First-principles data

| Formula | Space group | Functional | Volume [Å³/atom] |
|---|---|---|---|
| hexagonal sodium lithium antimonide Na2LiSb | No. 194 | r²SCANh | 25.6 |
| LiZrNF2 | R3m | rev-vdW-DF2 | 13.5 |
| monoclinic Se2Br | No. 8 | r²SCAN+D4 | 34.0 |
| orthorhombic Ba2CaGaTe4I | No. 36 | r2SCAN | 37.1 |